GaN (gallium nitride), N-Fe pair (N_i–Fe_Ga), charge -1, spin 3/2, about Cs symmetry; PBEsol on HSE06 geometries; total net spin on iron atoms: 2.66 electrons; total net spin on gallium atoms: 0.09 electrons; total net spin on nitrogen atoms: 0.25 electrons
beta-Ga2O3 (C2/m), Fe on Ga's site next to Li on Ga's site, charge +1, spin 3, on the Ga site with 4 O at a mean 1.84 Å and the Ga site with 6 O at a mean 2.00 Å, about C1 symmetry; hybrid DFT (HSE06); total net spin on iron atoms: 3.56 electrons; total net spin on gallium atoms: -0.01 electrons; total net spin on lithium atoms: 0.00 electrons; total net spin on oxygen atoms: 2.45 electrons